Calculated properties

r2SCAN+rVV10 predicts that zinc blende GaN with B on 12.5% of the cation sites (stress-free, one quasi-random Ga42B6N48 cell) (remark: not checked against measurements) has an energy relative to the wurtzite phase of 0.4 meV per formula unit.
HSE06 on r2SCAN geometries gives an O atom (bonded to 3 In and 1 Zn; 3.04 Å from the defect) at interstitial H (charge -1; as a hydroxyl; nearest metals In at 2.6 Å, Zn at 2.7 Å, In at 2.7 Å, In at 2.7 Å and In at 2.8 Å) in amorphous In-Ga-Zn-O (In:Ga:Zn = 2:1:2) (remark: such values missed their lab check; a learned potential made the glass; it may ionize in a larger cell; metals trap two of the electrons, and in HSE06 such forms are almost never as stable as charge +1; includes a lasting rearrangement of the glass) a quadrupole coupling C_Q of ¹⁷O of 0.77 MHz.
HSE06 gives N on O's site in amorphous In-Ga-Zn oxide (In:Ga:Zn = 1:2:1) (remark: a learned potential made the glass; not checked against measurements, and a related check on crystals missed; a single hole may be bound too weakly) a standard deviation over sites of the effective correlation energy U of 0.82 eV.
CCSD(T)//ωB97X-D3(BJ) predicts that the gas-phase dissociative ionization e⁻ + AlH(NMe2) → Al(NMe2)⁺ + H + 2 e⁻ (remark: not checked against measurements) has a thermochemical threshold energy at 0 K of 9.67 eV.
optB88-vdW//rev-vdW-DF2 predicts that surface-bound CHCC on silicon-terminated NbSi2(10-12) (remark: the same calculation in rev-vdW-DF2 missed its lab check; the surface itself rearranges) has a formation energy (against CH4(g) and H2(g)) of 3.51 eV.
RPBE//rev-vdW-DF2 predicts that the reaction Ru(tmm)(CO)3* + O* → Ru(tmm)(CO)2* + CO2* on Ru(0001) (tmm: trimethylenemethane) (remark: only an estimate, as no saddle converged) has an activation barrier from the separately adsorbed reactants of 1.56 eV.
RPBE on rescaled r2SCAN geometries gives helium trapped by the copper vacancy in Al2Cu [I4/mcm] (He next to 10 Al and 3 Cu, one Al atom moved from its own site to a site of Cu, including the vacancy's formation, He taken from He gas, removed Cu referred to the pure element) (remark: not checked against measurements) a solution energy (without zero-point energy) of 2.65 eV and a solution energy (with zero-point energy from r2SCAN) of 2.72 eV.
a mean-field microkinetic model on RPBE//rev-vdW-DF2 (worse than guessing on published processes) predicts that thermal ALD of RhSi on Si-terminated MnP-type RhSi(011) (axes b < a < c) from Rh(acac)3, then SiH3Cl (doses: 10 Pa for 2 s then 100 Pa for 10 s, with 5 s purges, acac: acetylacetonate) (remark: this model missed its lab check; growth from the precursor alone may be false; the model has no sink for the precursor's carbon, so any that stays limits growth; some by-products' volatility is assumed; no growth of RhSi; that may be false, as this functional puts deposition too far uphill) has a net Rh growth per cycle (100 °C) of 0.00 atoms/nm², a net Si growth per cycle (100 °C) of 0.00 atoms/nm², a net Rh growth per cycle (300 °C) of 0.00 atoms/nm², a net Si growth per cycle (300 °C) of 0.00 atoms/nm², a net Rh growth per cycle (400 °C) of 0.00 atoms/nm² and a net Si growth per cycle (400 °C) of 0.00 atoms/nm².
r2SCAN+rVV10 predicts that polar orthorhombic (Pca21) HfO2 with Lu on 6.25% of the cation sites and Nb on 6.25% of the cation sites (stress-free, one quasi-random Hf28Lu2Nb2O64 cell) has an effective coordination number of Lu of 6.8, a mean bond length of Lu of 2.224 Å, an effective coordination number of Hf of 6.8, a mean bond length of Hf of 2.131 Å, an effective coordination number of Nb of 6.5 and a mean bond length of Nb of 2.045 Å.
RPBE gives substitutional Al on the Rh site at the Σ3 (111)[1-10] symmetric tilt grain boundary of CsCl-type RhAl (one antisite per 0.61 nm² of boundary area) (remark: not checked against measurements; the fracture surfaces are metastable) a Rice-Wang change in the work of separation per antisite atom (negative if embrittling) (antisite atom at its most stable site on either fracture surface) of -0.77 eV.
r2SCAN predicts that near-interfacial V_O defect containing 2 added H atoms, a-Al2O3 on a-InGaZnO4 (a-InGaZnO4 side of interface 1, d = 6.4 Å) (remark: one site in one model; the defect moves or rebonds away from this site; a lower structure may be missing; includes a wider rearrangement of the stack; not checked against measurements) has a binding energy (positive if bound) relative to 2 free H atoms (charge +2 before and after) of 4.91 eV.
harmonic transition-state theory on RPBE//rev-vdW-DF2 predicts that the reaction of adsorbed Ta(NH)Br with adsorbed H to form adsorbed Ta(NH) and HBr on the N-terminated (10-11) surface of ε-TaN (remark: only an estimate, as no saddle converged) has a log10 of the forward rate constant in s⁻¹ (200 °C, per site at unit coverages) of -19.5, a log10 of the forward rate constant in s⁻¹ (300 °C, per site at unit coverages) of -13.6 and a log10 of the forward rate constant in s⁻¹ (400 °C, per site at unit coverages) of -9.4.
rev-vdW-DF2 gives the sublimation Ga2(C7H17N2O)2(Me)4(s) → Ga2(C7H17N2O)2(Me)4(g) (C7H17N2O has SMILES CN(C)CC([O-])CN(C)C) (molecular crystal, space group P-1, 1 formula unit per primitive cell, hypothetical packing copied from the In analogue, an ordered model of a disordered crystal) (remark: this method missed its lab check on differences between like compounds; this functional's sublimation energies depend on the pseudopotentials) a static sublimation energy (no vibrations) of 138.9 kJ/mol, a sublimation enthalpy at 298 K (estimated as the static energy minus 2RT) of 134.0 kJ/mol, an energy to separate the crystal into unrelaxed molecules of 149.7 kJ/mol and an energy change of a free molecule on relaxing from its shape in the crystal of -10.8 kJ/mol.
r2SCAN (VASP) predicts that Si_Ge at the (111) extrinsic stacking fault in Ge [Fd-3m] (charge state 0, relative to its bulk site) (remark: not checked against measurements) has a site energy (1.2 Å from the fault's middle, in cubic stacking) of -0.009 eV, a site energy (2.0 Å from the fault's middle, in hexagonal stacking) of 0.010 eV, a site energy (4.5 Å from the fault's middle, in hexagonal stacking) of 0.010 eV, a site energy (5.3 Å from the fault's middle, in cubic stacking) of -0.004 eV and a site energy (8.6 Å from the fault's middle, in cubic stacking) of 0.000 eV.
harmonic transition-state theory on r2SCAN+rVV10//rev-vdW-DF2 gives the surface reaction CN(a) → C(a) + N(a) on the Mo(111) facet (remark: the same calculation in rev-vdW-DF2 missed its lab check on barriers) a log10 of the forward rate constant in s⁻¹ (200 °C) of 4.2, a log10 of the forward rate constant in s⁻¹ (300 °C) of 5.7, a log10 of the forward rate constant in s⁻¹ (400 °C) of 6.8 and a log10 of the backward rate constant in s⁻¹ (300 °C, per site at unit coverages) of 4.3.
ωB97M-V/SMD//B3LYP-D4 predicts that the aqueous cleavage of the Ge-Cl bond of Ge(OH)3-Cl by acid hydrolysis with H3O⁺ (3 further explicit waters, etchant at 1 mol/L, associative path) (remark: this method missed its lab check; probably too high, as the hydronium must stay beside the bond) has a Gibbs energy barrier at 25 °C (largest rise from the reactants or any minimum reached first) of 77.4 kJ/mol, a log10 of the Eyring rate per bond in s⁻¹ (25 °C, 1 mol/L of etchant) of -0.8 and a log10 of the second-order Eyring rate constant per bond in L mol⁻¹ s⁻¹ (25 °C, dilute limit) of -0.8.